rev-vdW-DF2 with spin-orbit coupling predicts that a 5-layer stack of WSe2 in AbA BcB CaC BcB CbC stacking (sites lettered from the bottom, anions in capitals) (remark: not checked against measurements) has an EC − E_vac,top at 0.56 of the Γ→K path of -4.104 eV, a layer-projected weight of the conduction band minimum (CBM) on layer 1 from the bottom of 19 %, a layer-projected weight of the conduction band minimum (CBM) on layer 2 from the bottom of 29 %, a layer-projected weight of the conduction band minimum (CBM) on layer 3 from the bottom of 24 %, a layer-projected weight of the conduction band minimum (CBM) on layer 4 from the bottom of 23 % and a layer-projected weight of the conduction band minimum (CBM) on layer 5 from the bottom of 5 %.

rev-vdW-DF2 with spin-orbit coupling predicts that a 5-layer MoS2 slab with the stacking sequence AbA BcB AbA CaC AcA (stacking sequence read from the bottom up, capital letters denote anions) (remark: not checked against measurements) has an EC − E_vac,top at 0.53 of the Γ→K path of -4.561 eV, a layer-projected weight of the conduction band minimum (CBM) on layer 1 from the bottom of 3 %, a layer-projected weight of the conduction band minimum (CBM) on layer 2 from the bottom of 8 %, a layer-projected weight of the conduction band minimum (CBM) on layer 3 from the bottom of 24 %, a layer-projected weight of the conduction band minimum (CBM) on layer 4 from the bottom of 46 % and a layer-projected weight of the conduction band minimum (CBM) on layer 5 from the bottom of 19 %.